Simulation summary

When the gas-phase dissociative ionization e⁻ + SnH3Et → SnH3 + C2H5⁺ + 2 e⁻ is calculated with PBE0-D3(BJ)//ωB97X-D3(BJ) (remark: not checked against measurements), the 0 K thermochemical limit for the reaction is 10.79 eV.